First-principles data

With PBEsol, we obtain for perovskite BaTiO3 with 1 Ba vacancy and 1 O vacancy in 8 formula units (lowest arrangement found, stress-free) (remark: not checked against measurements) an energy relative to 0.875 perovskite BaTiO3 + 0.125 rutile TiO2 of 330.3 meV per formula unit.